We ran r²SCAN ΔSCF on r²SCAN+rVV10 geometries on a surface Si atom (bonded to 3 Si; 2.7 Å below the adsorbate-free surface's top heavy atom; one of 2 alike) beside intact adsorbed CH2 on Si(100)-(2×1), with one H on each dimer atom (coverage 0.85 per nm²) (remark: at best metastable, as a reacted form is lower; a bond of the surface opens) and found that its initial-state part of the Si 2p3/2 shift (relative to the substrate's own line) is 0.06 eV.